First-principles data

a vacancy of Ga paired with O in place of N at the 180° domain wall on (10-10) in wurtzite GaN, the zigzag inversion boundary IDB*, charge -2, defect at (0.333, 0.667, 0) and (-0.333, 0.333, 0) of the non-polar parent's cell, one defect per 99 Å² of wall, wall moving held flat
functional: PBEsol on r2SCAN+rVV10 geometries
remark: not checked against measurements
barrier for the same area of wall without the defect: 3.305 eV

the gas-phase dissociation NiCl2(AsH3)⁺ → NiCl2⁺ + AsH3
functional: ωB97M-V//ωB97X-D3(BJ)
remark: not checked against measurements; a ground state's spin is unsure; spin-contaminated
dissociation energy at 0 K: 2.69 eV

amorphous InGaO_x (In/Ga = 1/1), In atom (bonded to 6 O at 2.10 to 2.31 Å), pristine, quenched model 2
functional: r2SCAN
remark: such values missed their lab check, which had only other elements; a learned potential made the glass
quadrupole coupling C_Q of ¹¹⁵In: 209 MHz
field-gradient asymmetry η: 0.49

SrMgIn3 in I-4m2, r2SCAN structure
functional: PBEsol + Boltzmann transport with a constant relaxation time
remark: the same calculation in r2SCAN missed its lab check on Hall coefficients for a constant mean free path; so anisotropic that a polycrystal's value can lie far from the mean
ordinary weak-field Hall coefficient at 295 K (negative if electron-like) (field along a): 1.54 ×10⁻¹⁰ m³/C
ordinary weak-field Hall coefficient at 295 K (negative if electron-like) (field along c): -1.24 ×10⁻¹⁰ m³/C
ordinary weak-field Hall coefficient at 295 K (negative if electron-like) (averaged over directions): 0.616 ×10⁻¹⁰ m³/C

methylated a-SiO2 slab modeling SiOCH, bearing 2.8 Si-CH3 groups and 1.4 OH groups per nm², reaction [C4H10O3P]* + Ru(tmm)(CO)3 → [C4H10O3P]Ru(tmm)(CO)2* + CO (Ru(tmm)(CO)3 = tricarbonyl(trimethylenemethane)ruthenium) at a full inhibitor layer of butylphosphonic acid (bound by BuPO3H2 + OH* → PC4H10O3* + H2O; 0.7 per nm²), 1.45 nm² surface unit cell
functional: ωB97M-V//r2SCAN+rVV10
remark: not checked against measurements; one patch of a glass that a learned potential made; the slab may have a lower form
reaction energy (from the separated reactants to the adsorbed products): 0.77 eV
reaction energy (from the separated reactants to the separated products): 0.80 eV

isolated Cl⁰–Rh⁰ atom pair, lowest-energy spin-unrestricted solution found
functional: scalar-relativistic r2SCAN
net number of unpaired spins (2 Å apart): 2

an extra Al atom in organosilicate glass (SiCOH) with two methyl groups to three Si, charge 0, mean over cells' lowest sites
functional: r2SCAN+rVV10 on r2SCAN geometries
remark: not checked against measurements; the glass is a bond-switching model
solution energy (against bulk Al): 2.03 eV
solution energy (against a free Al atom): -1.71 eV

isolated C⁰–Ge⁰ atom pair, energies in the center-of-mass system, classical scattering by the repulsive branch of the lowest state identified
functional: scalar-relativistic ωB97M-V
remark: not checked against measurements
momentum-transfer cross section (at 100 eV): 2.15 Å²
momentum-transfer cross section (at 300 eV): 1.18 Å²
momentum-transfer cross section (at 1000 eV): 0.559 Å²
momentum-transfer cross section (at 3000 eV): 0.234 Å²

reaction MoO2F2(g) + (CH3)2NNH2(g) → Mo(s) + 2 HCN(g) + 2 H2O(g) + 2 HF(g)
functional: ωB97M(2) with measured sublimation enthalpies
remark: the same calculation in ωB97M-V missed its lab check
reaction enthalpy at 298 K: 1.70 eV

surface reaction CH3N(C)CH2CNCH3(ads) + O(ads) → CH3N(C)CH2CNCH2(ads) + OH(ads) on Ni(111)
functional: optB88-vdW//rev-vdW-DF2
remark: not checked against measurements
reaction energy (each species adsorbed separately): 0.69 eV

one Ta atom on free-standing monolayer 1H-MoS2 with Nb in place of one Mo
functional: r2SCAN+rVV10
remark: this method missed its lab check
energy relative to the free atom (at the transition state for passing through): -2.62 eV
energy relative to bulk Ta (at the transition state for passing through): 5.68 eV
energy relative to an adatom on the pristine sheet (at the transition state for passing through): 0.50 eV

Cl-adsorbed Al(111) (θ = 4.8 Cl/nm², initially adsorbate-free surface), removal of one surface atom as AlCl(g), surface unit cell of 0.83 nm²
functional: RPBE//r2SCAN+rVV10
remark: not checked against measurements; a rebuilt layer, which a real surface needn't reach; an upper bound
removal energy (at the easiest site found, with any ligands taken from the surface): 1.99 eV

germanium (100) surface, initially bare with p(2×2) buckled dimers, after adsorption of 4.7 × 10¹⁴ HBr molecules/cm², reaction HBr(g) → HBr(surface, split or whole), surface unit cell of 1.28 nm²
functional: r2SCAN+rVV10
remark: this method missed its lab check on metals; a rebuilt layer, which a real surface needn't reach
mean reaction energy (from zero up to this coverage): -1.67 eV
mean reaction energy (from 3.1 per nm² up to this coverage): -0.63 eV

low-density amorphous structure of InGaZnO4 at 4.75 grams per cubic centimetre, In atom (with a share of the trapped electrons; neighbours O at 2.21, 2.21, 2.24 and 2.29 Å; nearest metal In at 3.14 Å; 1.76 Å from the defect) at an O vacancy (charge 0; the missing O was bonded to 3 In; nearest metals In at 1.8 Å, In at 1.9 Å, In at 2.3 Å, Ga at 3.2 Å and Zn at 3.6 Å)
functional: HSE06 ΔSCF on r2SCAN geometries
remark: not checked against measurements; a learned potential made the glass
core-level In 3d binding-energy shift (relative to its element's mean in the defect-free film): -0.27 eV

thermal ALD of Ru on Ru(0001) from Ru(PhEt)(chd), then N2O, doses: 10 Pa for 2 s then 100 Pa for 10 s, with 5 s purges, PhEt: ethylbenzene, chd: 1,3-cyclohexadiene
functional: a mean-field microkinetic model on optB88-vdW//rev-vdW-DF2 (worse than guessing on published processes)
remark: this model missed its lab check; the model has no sink for the precursor's carbon, so any that stays limits growth; self-limited growth
net Ru growth per cycle (400 °C): 2.5 atoms/nm²

conversion of HF and GaCl2(AsH2)(H2O) to AsH3 and GaFCl2(H2O) in an aqueous medium, un-ionized molecules at 1 M in pure water, without explicit solvation
functional: DLPNO-CCSD(T)/CBS//B3LYP-D4 plus ωB97M-V/SMD solvation
remark: checked against only a few measurements; the continuum hydrates HF too weakly
Gibbs energy of reaction at 25 °C: -26.1 kJ/mol

N in the symmetric tilt Σ3(112)/[1-10] GB of fcc Cu, energetically preferred site, 0.63 nm² of boundary area per solute atom
functional: r2SCAN
shortest N-Cu distance from the solute: 1.95 Å
Bader charge of the N solute: -1.22 e
Voronoi volume of the N solute: 7.8 Å³

hydroxylated α-Al2O3(0001) (15.3 bridging OH/nm²), band of the O-H stretch of hydrogen-bonded OH bonded to two Al (2 modes per cell) at the reacting site before the step O-H* + MoOCl4 → O-MoOCl3* + HCl, 1.4 nm² supercell
functional: r2SCAN+rVV10
remark: such values missed their lab check in r2SCAN+rVV10
harmonic wavenumber (intensity-weighted mean): 3583 cm-1
harmonic wavenumber with D in place of H: 2608 cm-1

gaseous SiF3(OMe), name: trifluoro(methoxy)silane
functional: B2GP-PLYP-D3(BJ)//ωB97X-D3(BJ)
remark: not checked against measurements; the ion is at best metastable
adiabatic electron affinity: -0.82 eV
anion vertical detachment energy: 1.68 eV

pristine W(110), reaction Mo(CO)6 → Mo(CO)5* + CO* at a full inhibitor layer of trichloro(propyl)silane (bound by Si(nPr)Cl3 → SiC3H7* + 3 Cl*; 1.3 per nm²), less one molecule per cell,, 1.48 nm² surface unit cell
functional: rev-vdW-DF2//r2SCAN+rVV10
remark: not checked against measurements
reaction energy (from the separated reactants to the adsorbed products): -5.30 eV

gaseous WPhCl5⁻, doublet, anion of: pentachloro(phenyl)tungsten
functional: ωB97X-D3(BJ)
largest Cl-W-Cl angle: 179 degrees

hybrid organosilica glass (SiCOH) with CH2 substituted for one in four bridging oxygens (simulation cell Si32C16O48H32), reaction Si-C + H2O → Si-OH + H-C of one molecule with one Si-C bond, avg. over 3 typical bond sites
functional: r2SCAN on r2SCAN+rVV10 geometries
remark: barely checked against measurements; the glass is a bond-switching model; probably about 0.2 eV too low, to judge by coupled cluster on molecules
transition-state energy (relative to the free gas and the empty glass): 2.06 eV
activation barrier (from the molecule's lowest state beside the bond): 2.37 eV

isolated neutral Ne–Ne diatomic system, energies in the center-of-mass system, classical scattering by the repulsive branch of the lowest state identified
functional: scalar-relativistic ωB97M-V
remark: the same calculation in r2SCAN missed its lab check on noble gases' repulsion below 80 eV
momentum-transfer cross section (at 100 eV): 2.04 Å²
momentum-transfer cross section (at 300 eV): 0.955 Å²
momentum-transfer cross section (at 1000 eV): 0.412 Å²
momentum-transfer cross section (at 3000 eV): 0.158 Å²

amorphous multicomponent oxide with In, Ga and Zn cations in a mole ratio of 10:1:1, In atom (bonded to 5 O; 3.56 Å from the defect) at an O vacancy holding one H (charge -1; as H on metal; the missing O was bonded to 4 In; nearest metals In at 2.2 Å, In at 2.2 Å, In at 2.2 Å, In at 2.3 Å and In at 3.6 Å)
functional: r2SCAN
remark: not checked against measurements; a learned potential made the glass; it may ionize in a larger cell; metals trap two of the electrons, and in HSE06 such forms are almost never as stable as charge +1; without the cell's charged background, about 0.2 eV higher per unit of positive charge; with the core hole its sign may differ
initial-state In 1s binding-energy shift (relative to its element's mean in the defect-free film): 0.20 eV
initial-state In 1s binding-energy shift (relative to the same atom without the defect): -0.11 eV

4H-silicon carbide, complex of a substitutional B impurity at the C site and the O interstitial, 4H polytype, charge +2, spin 1/2, on the quasi-cubic site of C, about Cs symmetry, nucleus: B with 1 O at 1.32 Å and 2 Si at 1.96 Å, part of the defect and with the most spin
functional: HSE06
remark: in a test radical the isotropic part was over 25% off the all-electron value
principal ¹¹B hyperfine value (smallest in size): 33.7 MHz
principal ¹¹B hyperfine value (middle in size): -47.2 MHz
principal ¹¹B hyperfine value (largest in size): -47.7 MHz
core-polarization part of the isotropic ¹¹B hyperfine coupling: -35.0 MHz

amorphous multicomponent oxide with In, Ga and Zn cations in a mole ratio of 1:2:1, H atom (of a hydroxyl; nearest O at 0.967 and 2.58 Å; its O has Zn at 1.99 Å (which has 4 O), Zn at 2.03 Å (4 O), Zn at 2.09 Å (4 O)) at interstitial H (charge +1; as a hydroxyl; nearest metals Zn at 2.5 Å, Zn at 2.5 Å, Zn at 2.5 Å, Ga at 3.2 Å and Ga at 3.2 Å)
functional: HSE06 on r2SCAN geometries
remark: such values missed their lab check, which had only other elements; a learned potential made the glass
quadrupole coupling C_Q of ²H: 0.301 MHz
field-gradient asymmetry η: 0.01

aqueous cleavage of the As-O bond of As(OH)2-OAs(OH)2 (a cluster model of the native oxide of a III-V compound of As) by OH⁻, 1 M etchant, 3 more waters treated explicitly, associative channel
functional: ωB97M-V/SMD//B3LYP-D4
remark: this method missed its lab check
Gibbs energy barrier at 25 °C (largest rise from the reactants or any minimum reached first): 52.7 kJ/mol
log10 of the Eyring rate per bond in s⁻¹ (25 °C, 1 mol/L of etchant): 3.6
log10 of the second-order Eyring rate constant per bond in L mol⁻¹ s⁻¹ (25 °C, dilute limit): 5.1

the gas-phase ion-pair formation e⁻ + AlOF → AlF⁺ + O⁻ + e⁻
functional: PBE0-D3(BJ)//ωB97X-D3(BJ)
remark: not checked against measurements
thermochemical threshold energy at 0 K: 12.18 eV

wurtzite-type GaN with magnesium substituted on 8.33% and hafnium on 8.33% of the cation sites, (0001) film, equibiaxial strain 0%, one SQS realization, cell contents Ga40Mg4Hf4N48
functional: r2SCAN
remark: not checked against measurements
static permittivity perpendicular to c (at fixed strain): 9.93
static permittivity along c (at fixed strain): 11.95

Ir single atom + V_S(top) in free-standing GaS monolayer, adatom site after deposition from below
functional: r2SCAN+rVV10
remark: this method missed its lab check
height above the sheet's mid-plane: -3.76 Å

the gas-phase reaction ZrMe3 → ZrMe2 + Me
functional: r2SCAN-D4//PBE0-D3(BJ)
remark: not checked against measurements; a ground state's spin is unsure
bond dissociation enthalpy at 298 K: 298.4 kJ/mol

a shorted capacitor of polar (Pca21) Hf0.5Zr0.5O2 (001) between W(111) electrodes, 8 cation planes thick, ordered alloy, bcc W strained to fit the film, abrupt single-domain model, polarization counted from cubic fluorite
functional: PBEsol on r2SCAN+rVV10 geometries
remark: the same calculation in r2SCAN+rVV10 missed its lab check; the electrode is strained by up to 6.7%; includes any change in the interface's bonding
change in the electron barrier on polarization switching (pointing away from the electrode minus toward it): -0.58 eV